[GGA-PBE] Ta₄AlC₅ (space group I4/m): ΔEf = -0.43 eV atom⁻¹